DFT results

LiSiB (F-43m), (331) surface by r²SCAN+rVV10 (remark: may be polar) -> surface energy per unit area 1.98 J/m^2
LiRhS2 (R-3m) by r2SCAN meta-GGA -> bulk elastic modulus 74 GPa
MgAg<sub>2</sub>In(210) surface (Fm-3m, No. 225) by r2SCAN meta-GGA -> surface energy per unit area 0.90 J/m^2
ScInTe3 (R3c) by r²SCAN+rVV10 -> volume 31.3 Å³ per atom